vitreous GeSe, reaction Ge-Se + H2O → Ge-OH + H-Se of one molecule with one Ge-Se bond, at one 2.52 Å bond picked for a low transition state, with the attacked Ge bonded to 3 Se, and the leaving Se to 2 Ge at an angle of 89° to the bond by PBE0-D3(BJ) on r2SCAN+rVV10 geometries (remark: a learned potential made the glass; the attacked bond doesn't fully break) -> calculated Γ-point band gap of the product supercell 1.90 eV
hydrogenated amorphous silicon, with 10% H (modelled as H12Si108), reaction Si-Si + H2S → Si-SH + H-Si of one molecule with one Si-Si bond, at one 2.35 Å bond picked for a low transition state, with the attacked Si bonded to 4 Si, and the leaving Si to 4 Si at angles of 99°, 104° and 119° to the bond by r2SCAN+rVV10 (remark: a learned potential made the glass) -> calculated E_g (Γ point, unreacted cell without the molecule) 1.17 eV, calculated cell bandgap at the Γ point with the molecule adjacent, prior to reaction 1.10 eV, calculated Γ-point band gap of the product supercell 0.99 eV